compound, symmetry, system, theory, result
ScNi2Zn10, P-1, "Ag substituting for Ni, 1 in 4", r²SCAN, "lattice parameter a 5.043 Å; cell parameter along the b axis 6.596 Å; unit-cell edge length c 6.596 Å; ⟨d_NN⟩ (dopant site, 10-fold coordination) 2.616 Å; ΔV/V (per-atom volumes) 2.649 %"
AgVO3, #1, "Nb dopant on a vanadium site (site 3 of 4), 1 in 8", r²SCAN, "lattice parameter a 3.584 Å; cell parameter along the b axis 8.061 Å; unit-cell edge length c 9.206 Å; ⟨d_NN⟩ (dopant site, 4-fold coordination) 1.892 Å; ΔV/V (per-atom volumes) 1.501 %"